Q: What does r²SCAN+rVV10//rev-vdW-DF2 give for the elementary step CH2CHCHCH2O* + * → CH2CHCHCH2* + O* on Ru(0001) (remark: the same calculation in rev-vdW-DF2 missed its lab check)?
A: The transition-state energy relative to the adsorbed reactant is 0.75 eV.

Task: estimate the r²SCAN+rVV10 result for the reaction Zr-O + H2O → Zr-OH + H-O of one molecule with one Zr-O bond in glassy ZrSiO4 (at one 2.23 Å bond picked as typical, with the attacked Zr bonded to 7 O, and the leaving O to 4 Zr at angles of 97°, 109° and 140° to the bond, at the transition state) (remark: a learned potential made the glass; other bonds change too; the attacked bond doesn't fully break).
Answer: internuclear distance r between the attacked zirconium and the leaving oxygen 2.28 Å, Zr–O distance (attacked atom to the molecule's O) 2.83 Å, separation between the incoming molecule's O and the transferred H 1.26 Å and O(leaving)–H(transferred) distance 1.12 Å

Task: estimate the ωB97M-V//ωB97X-D3(BJ) result for the gas-phase dissociative ionization e⁻ + ZrCl2(NEtMe) → ZrCl(NEtMe) + Cl⁺ + 2 e⁻ (remark: not checked against measurements; a ground state's spin is unsure).
Answer: thermodynamic threshold (T = 0 K) 18.44 eV

Task: estimate the r2SCAN meta-GGA result for a suspended (110)-oriented film, 4.05 nm in thickness, of nickel monoaluminide (NiAl) (Pm-3m) (20-monolayer film, J ∥ [001], 300 K) (remark: not checked against measurements).
Answer: Sharvin conductance per unit width with EF shifted by -0.2 eV 49.2 G₀/nm, Sharvin conductance per unit width with EF shifted by -0.1 eV 48.8 G₀/nm, Sharvin conductance per unit width with EF shifted by +0.1 eV 47.3 G₀/nm and Sharvin conductance per unit width with EF shifted by +0.2 eV 45.9 G₀/nm

Task: estimate the r2SCAN meta-GGA result for titanium substituted for silicon at the coherent interface between C54-phase TiSi2(001) and oxygen-terminated alpha-quartz SiO2(0001) (most stable site, one antisite atom per 0.59 nm², matched at 1:1 surface cells, rotated by 0.1°, SiO2 strained by -2.9% and -3.4%, with a the shortest axis and c the longest) (remark: an idealized interface, with no sites tried inside the SiO2).
Answer: smallest Ti-O interatomic spacing involving the antisite atom 1.89 Å, smallest Ti-Si interatomic spacing involving the antisite atom 2.47 Å, Ti antisite Bader charge 1.78 e, Hirshfeld spin moment of the Ti antisite atom 0.00 μ_B and atomic volume of the Ti antisite from Voronoi tessellation 12.4 Å^3

Q: What does r²SCAN+rVV10 give for magnesium-doped ZrO2, monoclinic P21/c polymorph, 6.25% cation-site substitution, 3.12% of O sites vacant as compensation (in-plane lattice fixed to the polar phase's (001) plane at -2% biaxial strain, most stable orientation of this phase, one Zr30Mg2O62 special quasirandom structure)?
A: The volume/cation is 33.99 Å^3 and the σ∥ (mean in-plane stress, tensile positive) is -8.6 GPa.

Task: estimate the PBE0-D3(BJ)//ωB97X-D3(BJ) result for gaseous AsH2(NMe2) (name: (dimethylamino)arsine) (remark: not checked against measurements).
Answer: IP_vert 8.42 eV and adiabatic IE 7.60 eV

Task: estimate the PBEsol on rescaled r²SCAN geometries result for oxygen at an interstitial site in titanium monoaluminide (TiAl) (P4/mmm) (H2O/H2 atmosphere at 1 bar per gas, in the absence of compound formation) (remark: not checked against measurements; run without spin, though r2SCAN would give the crystal moments; beyond the dilute limit, so only a formal value).
Answer: base-10 logarithm of the solid solubility of oxygen at 100 °C in atoms per matrix atom 15.0, base-10 logarithm of the solid solubility of oxygen at 400 °C in atoms per matrix atom 7.4 and base-10 logarithm of the solid solubility of oxygen at 800 °C in atoms per matrix atom 4.0

Task: estimate the HSE06 hybrid DFT result for an O atom (bonded to 2 Si at 1.63 to 1.64 Å with an angle of 134°; 5.4 Å from the defect's centre; 3.6 Å into the amorphous SiO2 from the interface) at an O vacancy (charge 0; 0.5 Å into the monoclinic HfO2 from the interface) in a stack of monoclinic-phase (001) HfO2 on top of a-SiO2 (remark: one small model of the interface).
Answer: oxygen partial atomic charge (IAO scheme, ground state) -0.91 e

Task: estimate the rev-vdW-DF2 result for surface-bound SiBr on (210)-oriented TiSi (silicon termination, axial lengths b < c < a) (remark: some starts fell apart, so it may be short-lived).
Answer: d_min(Si_ads-Si_surf) 2.39 Å, minimum adsorbate–surface Si–Ti distance 2.58 Å, minimum adsorbate–surface Br–Ti distance 2.59 Å and r(Si–Br) within the adsorbate 2.43 Å

Task: estimate the r²SCAN with semicore states result for an O atom (bonded to 2 In and 1 Ga at 1.85 to 2.21 Å) in InGaZnO4 quenched into the amorphous state at 3 K ps⁻¹ (pristine structure from quench run 8) (remark: such values missed their lab check; a learned potential made the glass).
Answer: ¹⁷O quadrupolar coupling constant C_Q 5.72 MHz

Task: estimate the LAK on r²SCAN geometries result for an In atom (bonded to 6 O at 2.03 to 2.40 Å) in amorphous In-Ga-Zn oxide (In:Ga:Zn = 2:1:1) (defect-free, quenched sample 4) (remark: such values missed their lab check, which had only other elements; a learned potential made the glass).
Answer: ¹¹⁵In quadrupolar coupling constant C_Q 302 MHz